Simulation summary

rev-vdW-DF2 gives an ordered monolayer of the amine C12H27N (R-NH2 → RNH2*, R = dodecyl) on pristine (0001) facet of Ti (areal density 5.39 nm⁻², 2-molecule supercell) (remark: this kind of calculation missed its lab check; r2SCAN+rVV10's magnetism here may be an artefact; such tilts were far too large; without spin, though the layer may be magnetic) an average angle between the molecular tails and the surface normal of 25.5 °.
transition-state theory on RPBE with PBEsol's prefactor gives the Co monomer on Cu(100) with a quarter of the first-layer atoms replaced by Ru (remark: not checked against measurements; a lower route may have been missed; the slab's magnetism may be an artefact; the added element's arrangement is assumed; the prefactor is assumed, and may be tenfold off) a single-path rate of place exchange between adatom and surface atom at 25 °C of 12 s⁻¹, a single-path rate of place exchange between adatom and surface atom at 100 °C of 2500 s⁻¹, a single-path rate of place exchange between adatom and surface atom at 250 °C of 1.1e+06 s⁻¹ and a single-path rate of place exchange between adatom and surface atom at 400 °C of 3.4e+07 s⁻¹.
r2SCAN+rVV10 on r2SCAN geometries gives one impact of a neutral 25 eV H atom on amorphous SiO2 slab bearing 1.4 free OH groups per square nanometer (0 K slab, normal-incidence trajectory whose line lies 0.34 Å from O 0.6 Å under the top and 1.46 Å from Si 1.2 Å under the top, taken at the projectile's force maximum) (remark: not checked against measurements; one trajectory, not a mean; a learned potential made the glass) a potential energy change ΔE_pot from the resting slab and far-off projectile of 15.04 eV.
PBEsol ΔSCF on r2SCAN+rVV10 geometries predicts that a C atom (in C5HF6O2, which has no bond to the surface; bonded to H and 2 C) of reacted hexafluoroacetylacetone (enol) (split into C5HF6O2 (with no bond to the surface) and H (on N)) on GaN(0001) with NH2 (θ = 3/4) and NH3 (θ = 1/4) coadsorbed on separate top-layer Ga atoms (adsorbate coverage of 0.95 per nm²) (remark: not checked against measurements; the slab has an unscreened polarization field; other products may be lower) has a C 1s core-electron binding energy shift (ΔCEBE) relative to C bonded to H and 2 C in the free Hhfac molecule of -3.39 eV.